{"formula": "Sr3Ga3Ge2TaO14", "sg": "#150", "xc": "DFT (PBEsol)", "theoretical min. direct gap [eV]": 3.598}
{"formula": "tetragonal perovskite SnSrO3", "case": "+3% biaxial (001) strain at constant perpendicular cell length", "xc": "hybrid DFT (HSE06)", "theoretical band gap [eV]": 2.74, "experiment": "unstrained SnSrO3 (Pnma): band gap = 4.0 eV (approximate value)"}
{"formula": "Ge7Si", "sg": "#115", "case": "+1% uniaxial deformation along [100]", "xc": "Tersoff (force field)", "strain energy per atom [meV atom⁻¹]": 0.995, "tension-positive uniaxial stress [GPa]": 1.434}
{"formula": "Al2GaLa2Ge", "sg": "#187", "xc": "HSEsol", "theoretical band gap [eV]": 0.00}